Computed values

Hg_Ga in Ga2 Mo1 O6 (P42/mnm) (site fraction 1/8) was studied in PBE, where its cell length a equals 4.674 Å, its length of lattice vector c equals 9.107 Å, its avg. dopant–NN distance (6 neighbors) equals 2.234 Å and its lattice volume change on a per-atom basis equals 3.218 %.
Within r²SCAN+rVV10, a 2D sheet of C2 Co1 N2 S2 (C2/m) (1-layer-thick film) is found to have a max. atomic spin moment m_s of 0.906 Bohr magnetons.
LaYO3 (P21/m) was studied in PBE, where its static ε_r equals 23. Experimentally, LaYO3 (Pnma) has a static permittivity of 29 (film, La2O3 and Y2O3 combined 1:1).
A (010)-oriented surface of lautite (CuAsS) (Pnma) (film 7.5 angstroms in thickness) was studied in RPBE, where its density of states within about 0.2 eV of the Fermi energy equals 0.340 states/eV per atom.
Within HSE06@PBE, Si3 Sn1 (001) (Cmcm) (H-capped slab of thickness 4.0 Å) is found to have a computed E_g (direct) of 2.737 eV.
Within PBEsol, Sb substituting for Te (next to 2 Be and 2 Hg) in BeHgZn2Te4 (Pmm2) (1 in 16) is found to have a cell length a of 4.261 Å, a b of 4.224 Å, a length of lattice vector c of 12.36 Å, an avg. dopant–NN distance (4 neighbors) of 2.582 Å and a lattice volume change on a per-atom basis of -0.380 %.
Within PBE, the (100) surface of α-PbO2 (Pbcn) (5.1 Å film) is found to have a computed E_gap of 0.5 eV. In experiments on bulk PbO2 (β, P42/mnm), the optical gap is 1.7 eV.
alpha-MoB (110) (film 5.5 angstroms in thickness) was studied in PBEsol, where its density of states within about 0.4 eV of the Fermi energy equals 0.548 states/eV per atom.
B_P^{0} in Al1 B1 N1 P1 (P3m1) (-1% biaxial epitaxial strain on (0001) (ordered-phase indexing), 36-atom simulation cell) was studied in PBE+D3 (remark: doubtful), where its cell spin magnetic moment equals 0.057 Bohr magnetons.
A 2D sheet of Br6 Cr1 Fe1 (R3) (1-layer-thick film) was studied in rev-vdW-DF2 (remark: not the ground state), where its valence band maximum below the vacuum level equals 6.5 eV.
Within PET-MAD-S 1.6 (machine-learned potential), N6 Nb2 Ta1 V3 (P-6) is found to have a bulk modulus K of 303 GPa.
The (10-10) surface of alpha-Ta2C (P-3m1) (13.4 Å film) was studied in RPBE, where its computed E_gap equals 0.0 eV. As measured, bulk Ta2C (P-3m1) has a band gap of 0 eV (a metal, no gap).